Calculated properties

DFT (PBEsol) run on δ-AuSn (P63/mmc), Ir substituting for Sn, 1 in 16 finished: N(E) within ~0.4 eV of EF = 0.409 states/eV per atom
optB88-vdW run on SrCa2Pt8Pd (C2/m) finished: N(E) within ~0.4 eV of EF = 0.612 states/eV per atom
rMS-RPBEl run on cubic FeCoNiAl (F-43m, No. 216) finished: N(E) within ~0.4 eV of EF = 0.771 states/eV per atom, spin polarisation in the vicinity of the Fermi level = -59.36 %, maximum spin magnetic moment on a single atom = 2.975 μ_B
HSE06 hybrid DFT run on Nb2GaC MAX phase (P6_3/mmc, No. 194), Mg_Nb, 1 in 16 finished: N(E) within ~0.4 eV of EF = 0.298 states/eV per atom